Computed values

Q: What does DFT-r2SCAN give for an Al11Hf4Si(010) slab (space group Pmmm) (Hf2Al6 termination above Hf2Al5Si and, on the other side, Hf2Al5Si termination above Hf2Al6)?
A: The average surface formation energy is 1.64 J m-2 and the mean surface stress (fxx + fyy)/2 (tension positive) is 3.0 N/m.

Q: What does r2SCAN+rVV10 give for the (103) surface of Ag2MgSnSe4 (space group I-42m) (ending in Se over Sn and, on the other side, ending in Ag over Se and Mg)?
A: The average surface formation energy is 0.50 J m-2 and the mean surface stress (fxx + fyy)/2 (tension positive) is 0.4 N/m.